Simulation summary

HSE06 gives BaSr2Ca3 (space group P4/mmm) (+1% biaxial strain in the (100) plane) a mean density of states in a window of roughly ±0.2 eV centred on EF of 1.200 states/eV per atom, an E(ε) − E(0) of 0.219 meV atom⁻¹ and an avg. in-plane stress (+ = tension) of 0.021 GPa.

r2SCAN predicts that orthorhombic Ni₃Sr₄P (space group Pmm2, orthorhombic) has a ΔEf of -0.33 eV/atom.

r2SCAN+rVV10 gives hexagonal Al₆Ga₂Ir (space group P6̄2m, hexagonal) a mean density of states in a window of roughly ±0.2 eV centred on EF of 0.274 states/eV per atom.

PET-OMat-S (machine-learned potential) predicts that rhombohedral Zn₃HgCd₃S₇ (space group R3m, rhombohedral) has a V/N of 23.6 Å³ per atom.

PBEsol gives rutile NiF₂ (remark: not the ground state) an effective mass of electrons of 1.93 m₀.

HSE06 gives Ca8Rh (space group Fm-3m) (remark: doubtful) a mean density of states in a window of roughly ±0.2 eV centred on EF of 0.608 states/eV per atom.

r2SCAN gives hexagonal InIr₂Y (space group P6₃/mmc, hexagonal) (ε_[11̄00] = +1.5%, uniaxial) an average transverse strain of -0.571 %.

r2SCAN+D3(BJ) predicts that monoclinic AuCl₃ (space group P2₁/c, monoclinic) (remark: doubtful) has a hole conductivity effective mass (directional harmonic mean) of 2.192 m₀.

LDA predicts that BaLaAl2O6 (space group P4/mmm) has a mean density of states in a window of roughly ±0.2 eV centred on EF of 0.745 states/eV per atom.

LAK predicts that tetragonal SnCdNaKS₄ (space group I4̄, tetragonal) (shear strain of +2.25% between the [100] and [001] directions) has a hole conductivity effective mass (directional harmonic mean) of 0.997 m₀.

r2SCAN predicts that tetragonal FeMoV₆ (space group P4/mmm, tetragonal) (+1.6% (001) biaxial strain) has a relative change in the (001) interplanar spacing of -1.372 %.

vdW-DF2 predicts that pyrochlore V₂Y₂O₇ has a mean density of states in a window of roughly ±0.4 eV centred on EF of 0.463 states/eV per atom, a spin polarization near the Fermi level of 95.40 % and a maximum site-projected spin moment of 0.986 Bohr magnetons.

PBEsol predicts that tetragonal Al₃Mo₂ (space group I4/mmm, tetragonal) (under an applied pressure of 1.5 GPa) has a mean density of states in a window of roughly ±0.2 eV centred on EF of 0.532 states/eV per atom.

MACE-MPA-0 (machine-learned potential) predicts that monoclinic La₆SbBi₅ (space group C2/m, monoclinic) (ε_[100] = -0.75%, uniaxial) has a V/N of 36.7 Å³ per atom.

HSE06 gives monoclinic Sn₃Zn₄SiP₈ (space group C2, monoclinic) (+1.2% (001) biaxial strain) a computed E_gap of 1.85 eV.

PET-OMat-S (machine-learned potential) gives tetragonal Fe₅CrSi₂ (space group I4/mmm, tetragonal) a V/N of 10.8 Å³ per atom.